r²SCAN+rVV10+SOC gives RbKCaSnO$_4$ (space group P2/m, no. 10) (+3% (001) biaxial strain) an energy relative to the unstrained cell of 16.94 meV/atom and a mean in-plane stress, positive in tension of 5.691 GPa.
DFT-PBEsol predicts that MgAgTe$_2$ (space group Amm2, no. 38) (remark: without LO-TO splitting) has a highest zone-center phonon of 222 cm⁻¹.
WC+SOC gives Si$_4$GeSn$_3$ (space group Cmm2, no. 35) (+3% (001) biaxial strain) a density of states within about 0.2 eV of the Fermi level of 0.047 states/eV per atom.
DFT-r2SCAN predicts that Cu$_2$In (space group I4/mmm, no. 139) has a formation energy of 0.03 eV per atom. Experimentally, Cu2In (η, P63/mmc) has a formation enthalpy of -24 kJ/mol.